Simulation summary

We ran LDA on CaSbI (Fmmm, orthorhombic) (remark: without LO-TO splitting) and found that its maximum zone-center phonon frequency (no LO-TO splitting) is 214 cm^-1.
When a sheet of WS2 is calculated with r2SCAN (remark: without LO-TO splitting), the maximum zone-center phonon frequency (no LO-TO splitting) is 437 cm^-1.
We ran PBEsol on CaZnO2 (P-4m2) (remark: without LO-TO splitting) and found that its maximum zone-center phonon frequency (no LO-TO splitting) is 477 cm^-1.
When Li2TaNbO6 (R-3, rhombohedral) ((0001) in-plane biaxial strain of -1.5%) is calculated with PBE (remark: without LO-TO splitting), the maximum zone-center phonon frequency (no LO-TO splitting) is 875 cm^-1.